First-principles data

r2SCAN+rVV10 gives triclinic C₂₄H₂₄N₂O₁₂ (P1̄) a mean Bader charge on carbon atoms of 0.37 e, a mean Bader charge on hydrogen atoms of 0.37 e, a mean Bader charge on oxygen atoms of -1.25 e and a mean Bader charge on nitrogen atoms of -1.38 e.
r2SCAN predicts that hexagonal Zr₆RhAs₂ (P6̄2m) has a ΔEf of -0.89 eV per atom.
r2SCAN+U gives orthorhombic Cs₆Ni₅F₁₆ (Cmce) a magnetic moment per atom of 0.00 μB/atom.
r2SCAN predicts that La2Pd4AlSn3 (P-4m2) has a mean Bader charge on lanthanum atoms of 1.59 e, a mean Bader charge on palladium atoms of -1.18 e, a mean Bader charge on aluminum atoms of 1.25 e and a mean Bader charge on tin atoms of 0.10 e.
r2SCAN+rVV10 gives monoclinic CmI₂Br (C2/m) a calculated SOC-corrected band gap of 2.39 eV.
r2SCAN gives rhombohedral Au₆Zn₈In (R3̄) a real part of the dielectric function at 633 nm of -13 and an Im(ε) at 633 nm of 20.
r2SCAN predicts that orthorhombic Mg₂NiAu₈ (Immm) has an unscreened free-carrier plasma energy ħω_p of 4.91 eV, a lowest principal unscreened plasma frequency of 4.54 eV, a −ε1/ε2 at 633 nm of 0.87, a solar-weighted absorptance of an optically thick sample of 29 %, a daylight transmittance of a 10 nm film of 26 % and a width of the photon-energy range with hyperbolic dispersion of 0.00 eV.
r2SCAN gives hexagonal TaRuP (P6̄2m) a ΔEf of -0.75 eV per atom.